Simulation summary

1. BeZnTe2 (No. 160): AFQMC cohesive energy 2.954 eV atom⁻¹